SCAN predicts that Ba4Si2SeS7 (space group P1) (remark: doubtful: it includes the strain energy of another functional's geometry) has a ΔE_f of -1.88 eV atom⁻¹.

r²SCAN gives MgNb₂Ru₃ (space group P4/mmm, No. 123) a wavenumber of the lowest-lying optical phonon at the Brillouin zone centre (negative if imaginary) of 96.16 cm-1.

PET-OMAD-S (machine-learned potential) predicts that ZrAl₂Si (space group I4/mmm, No. 139) (remark: without LO-TO splitting) has an ω_max(Γ) of 332 cm-1.

r²SCAN predicts that Mg2CdZnS4 (space group Cm) has a directionally averaged hole effective mass (harmonic mean) of 0.758 m₀ and a maximum phonon frequency at Γ (simulation cell) of 359.2 cm-1.

RPA@r²SCAN predicts that ordered PdAl₀.₅Ga₀.₅ (space group P4/mmm, No. 123) has a ΔE_mix vs. Pm3̄m PdAl and Pm3̄m PdGa of -1.694 meV/atom.

GGA-PBEsol gives SnGe4Se4Te (space group R3m) (-1.5% biaxial strain in the (0001) plane) (remark: doubtful: it relaxed to a cell whose proportions differ from the given one's by over 8%) an energy difference ΔE with respect to the unstrained lattice of 3.318 meV/atom and a mean in-plane stress σ_∥ (positive = tensile) of -1.513 GPa.

GGA-PBEsol predicts that Ba₂CuO₂F (space group R3̄m, No. 166) (biaxially strained by +2% in the (0001) plane) has a wavenumber of the lowest-lying optical phonon at the Brillouin zone centre (negative if imaginary) of 48.62 cm-1, a mean clamped-ion dielectric constant of 3.744, a n_∞ (orientational average) of 1.935 and an optical birefringence (extraordinary minus ordinary) of -0.124.

SevenNet-0+D3(BJ) (machine-learned potential) gives Mg₄HgZnO₆ (space group C2/m, No. 12) (remark: without LO-TO splitting) an ω_max(Γ) of 593 cm-1.

PET-OMat-S (machine-learned potential) predicts that K3Rh3Te5Se (space group Cm) has an aggregate shear-wave velocity V_S of 1.900 km/s and a Debye temperature from elastic constants of 207.9 K.

GGA-PBEsol gives Na₂PdH₆ (space group Fm3̄m, No. 225) a ΔE_f of -0.25 eV atom⁻¹.

GGA-PBEsol predicts that Y₃RhIn₂Al₃ (space group P6̄2m, No. 189) has a volume per atom of 21.3 Å³ per atom.

GGA-PBEsol predicts that RbLiSnCl6 (space group P312) (-0.8% biaxial strain in the (0001) plane) has a calculated E_g of 3.00 eV.

LDA (VWN) predicts that Ni₄CuAgAl₆ (space group C2/m, No. 12) has a near-Fermi-level density of states (DOS, window half-width ≈ 0.4 eV) of 0.312 states/eV per atom.

PET-MAD-S 1.6 (machine-learned potential) predicts that ZrSnSe₂Te₂ (space group C2/m, No. 12) has a compression modulus of 19 GPa.

GGA-PBEsol gives MgLaGe₂ (space group P4/mmm, No. 123) a volume per atom of 22.2 Å³ per atom.

HSE gives Hf₂SbS (space group R3m, No. 160) a near-Fermi-level density of states (DOS, window half-width ≈ 0.2 eV) of 0.508 states/eV per atom and an average electron speed at the Fermi level of 5.644 10⁵ m/s.